Simulation summary

* third transition state in the aqueous cleavage of the Ge-Si bond of GeH(OH)2-SiH3 (a cluster model of SiGe) by F⁻, 3 further explicit waters, etchant at 1 mol/L, associative path; at this point: H transfer: B3LYP-D4/C-PCM Ge–Si distance to the leaving group 4.188 Å, imag. freq. (abs. value) 1059 1/cm
* gas-phase reaction Si(CH3)3(N(C(CH3)(NCH3))(CH3)) → Si(CH3)3(N(C(CH3)(N))(CH3)) + CH3: a collision-limit estimate on PBE0-D3(BJ) with Lindemann falloff (remark: not checked against measurements) log10(k_max / s⁻¹) at 300 °C in 100 Pa N2, with k_max an upper bound on the rate constant -9.9